r2SCAN+rVV10 predicts that Ca$_{3}$Ir$_{2}$Sn$_{2}$ in #57 has a K$_{0}$ of 71 GPa.